According to ωB97X-D3(BJ), the product complex of the gas-phase ligand exchange MoO2(acac)2 + SiH2I2 → MoO2(acac)I + SiH2IOC(CH3)(CHC(CH3)(O)) (singlet; acac: acetylacetonate) has a S_rel (298 K, 1 bar, separated reactants as zero) of -191.7 J/(mol K) and a Hirshfeld group charge Q of the atoms originating from the first reactant of 0.29 e. At the r2SCAN on HSE06 geometries level, the O_C-Ga_Si associate in 4H-silicon carbide (4H polytype, charge 0, spin 1/2, on the hexagonal site of Si and the quasi-cubic site of C, about C1 symmetry, nucleus: O with 2 Si at 1.76 Å and 1 Ga at 2.15 Å, part of the defect, 2.45 Å from the atom with the most spin) shows a net spin within the atom's Voronoi cell of 0.098 electrons. At the r2SCAN+rVV10 on rev-vdW-DF2 geometries level, an ordered monolayer of the thiol C18H38S (R-SH → RS* + ½ H2, R = octadecyl) on bare Cu(110) surface (grafting density 3.72 molecules/nm², 1 per simulation cell) (remark: not checked against measurements; without the metal adatoms that real thiolates bind; a thicker slab binds a little more weakly) shows an average reaction energy per adsorbate (uncoated surface and gas as reference, negative = favourable) of -3.13 eV. According to r2SCAN on HSE06 geometries, the point defect Co_Ge in germanium-I (at the measured lattice, charge -2, spin 3/2, about Td symmetry, nucleus: Ge with 4 Ge at 2.44 to 2.46 Å, 3.97 Å from the atom with the most spin, mean of 12 alike) (remark: the isotropic part lacks core polarization) has a ⁷³Ge isotropic HF parameter a of -4.83 MHz and a b(⁷³Ge) (hyperfine tensor with A∥ = a + 2b) of -0.29 MHz. According to ωB97M-V/SMD//B3LYP-D4 with no outer waters and a literature proton hydration energy, the dissociation of aqueous [Pb(C₃H₂O₄)(H₂O)₃] into H⁺ and [Pb(C₃H₂O₄)(OH)(H₂O)₂]⁻ (ligand, in any protonation state: malonate) (remark: this method missed its lab check; the method's mean absolute error on like measurements is 4.1 log units) has a pK_a at 25 °C of 10.2 and a standard molar Gibbs energy of reaction at 25 °C of 58.1 kJ mol⁻¹. At the HSE06 on r2SCAN geometries level, a Ga atom (bonded to 6 O at 1.88 to 2.20 Å) in amorphous In-Ga-Zn oxide (In:Ga:Zn = 1:4:1) (defect-free, quenched sample 7) (remark: such values missed their lab check; a learned potential made the glass; the sign means little, as η is near 1) shows a ⁷¹Ga NMR quadrupolar coupling parameter C_Q of -19.6 MHz. At the binary-encounter-Bethe (BEB) theory on G0W0 levels//ωB97X-D3(BJ) level, gaseous Zn(SiH3) (name: (silyl)zinc) (remark: this method missed its lab check) shows a maximum total electron-impact ionization cross section of 8.68 Å². According to LDA, ZrSSe/ZrSe₂ heterobilayer (top/bottom) in AbC/AcB stacking, upper layer S-Zr-Se bottom to top (stacking notation starts at the bottom, capitals mark anions, common in-plane lattice imposed on the layers) (remark: not checked against measurements; rough, as the gap is nearly or fully closed) has a van der Waals gap (distance between facing atomic planes) of 2.885 angstrom, an electrostatic potential jump from the vacuum below to the vacuum above of 3.9 mV, an interlayer shear phonon frequency with the layers treated as rigid of 13.7 cm⁻¹ and an ω_LBM (rigid layers) of 34.8 cm⁻¹. At the r²SCAN level, Ti2AlN in P63/mmc (MAX-phase structure, in tension along [2-1-10], other stresses relaxed) shows a ΔV/V0 at 15% tensile strain of 8.7 % and a ΔV/V0 at 17.5% tensile strain of 9.9 %. At the optB86b-vdW on r2SCAN geometries level, Sn impurity in dinickel silicide in Pnma (chemical potentials bounded by the elemental phases or spontaneous vacancy formation, competing compounds not considered) (remark: the same calculation in r2SCAN missed its lab check; this route is in doubt) shows an equilibrium activation energy Q for diffusion via Ni vacancies in the Ni-rich limit, measured from its lowest-energy site of 5.40 eV and an equilibrium activation energy for diffusion by the Ni vacancy mechanism, relative to its most stable site (Si-rich limit) of 2.18 eV. At the LDA on r2SCAN+rVV10 geometries level, a free-standing HfO₂ slab (parent phase: cubic Fm-3m, orientation: (111), cation layers: 5) (1 HF(ads) per side per cell, cell area 44 Å²) (remark: not checked against measurements) shows a bulk energy difference ΔE, parent phase minus monoclinic (P21/c) phase of 166.0 meV per cation. According to rev-vdW-DF2, an ordered monolayer of the carboxylic acid C13H23F3O2 (R-COOH → RCOO* + ½ H2, R = 12,12,12-trifluorododecyl) on bare Ta(110) surface (grafting density 3.72 molecules/nm², 2 per simulation cell) (remark: a carboxylate has bent over, and binds through its carbon too) has a number of gauche torsions along the tails, Ng of 0 per cell, a mean number of adsorbate–substrate bonds of 7.5 per molecule, an average length of the bonds between the molecule's oxygen and surface tantalum of 2.18 angstrom and an average length of the bonds between the molecule's carbon and surface tantalum of 2.54 angstrom.